Simulation summary

transition state for the gas-phase protolysis reaction WF6 + PH3 → W(PH2)F5 + HF, via the spin-singlet route by ωB97X-D3(BJ) => H-F distance (forming bond) 1.18 Å, H-F Mayer bond order (forming bond) 0.41
tantalum monocarbide [No. 225], Pd diffusion via vacancies, substituting for C, as a complex with a vacant C site by r²SCAN (remark: not checked against measurements) => solute-vacancy binding energy (positive if they attract) 0.11 eV